{"compound": "amorphous In-Zn oxide (In:Zn = 1:5)", "system": "Zn atom (bonded to 4 O; 2.91 Å from the defect) at an O vacancy holding two H (charge 0; as two H on metals; the missing O was bonded to 2 In and 2 Zn; nearest metals Zn at 2.1 Å, Zn at 2.1 Å, In at 2.2 Å, In at 2.8 Å and Zn at 3.2 Å)", "method": "r2SCAN", "remark": "not checked against measurements; a learned potential made the glass; with the core hole its sign may differ", "initial-state Zn 1s binding-energy shift (relative to its element's mean in the defect-free film) [eV]": 0.06, "initial-state Zn 1s binding-energy shift (relative to the same atom without the defect) [eV]": 0.09}